substitutional Rh on a top-layer Si site of the Mo/Si-terminated tetragonal MoSi$_2$(110) surface
functional: BEEF-vdW on rescaled rev-vdW-DF2 geometries
remark: the same calculation in rev-vdW-DF2 missed its lab check on pure metals
Rh-for-Si substitution energy vs. solid rhodium and silicon: -0.45 eV
segregation energy ΔE$_{seg}$ referenced to a like site 4.5 Å beneath the surface (negative values favour this site): -2.97 eV

single substitutional F impurity in the surface plane of Ru(10-11), F shifts off the site during geometry optimization
functional: BEEF-vdW on rescaled rev-vdW-DF2 geometries
remark: the same calculation in rev-vdW-DF2 missed its lab check on pure metals
ΔE for host + HF(g) → host with F replacing one Ru + ½ H$_2$(g) + Ru(s): 0.15 eV
segregation energy ΔE$_{seg}$ referenced to a like site 4.4 Å beneath the surface (negative values favour this site): -4.23 eV